DFT results

r2SCAN on r2SCAN+rVV10 geometries gives a free-standing (001) slab of polar orthorhombic (Pca21) HfO₂ with 6 cation layers (polar axis c, 1×2 cell, 2 OH⁻ on the positive face and 2 H⁺ on the negative face, co-doped with 1 Al for Hf and 1 F for O per 52 Å² cell, dopants in the outermost cation layer at the positive face) (remark: the same calculation in r2SCAN+rVV10 missed its lab check; includes a rearrangement of a face with the dopants in the middle) an E(Al in the given layer) − E(Al at the film center) of -0.859 eV per Al.

r2SCAN+rVV10 gives an unsupported ultrathin film of rutile-phase SnO₂ (P42/mnm) consisting of 6 cation planes parallel to (110) (2×1 cell with bare faces: 2 Al substituted for Sn, 1 V_O, 43 Å² cell, dopant layer = 2nd cation layer from the surface) (remark: this method missed its lab check) an E(Al in the given layer) − E(Al at the film center) of 0.101 eV per Al.

LDA on r2SCAN+rVV10 geometries gives an unsupported ultrathin film of rutile-phase TiO₂ (P42/mnm) consisting of 6 cation planes parallel to (110) (2×1 in-plane supercell, bare slab, 1 Al replacing Ti plus 1 F replacing O in a 38 Å² cell, dopants in the topmost cation layer) (remark: the same calculation in r2SCAN+rVV10 missed its lab check) an E(Al in the given layer) − E(Al at the film center) of -0.103 eV per Al.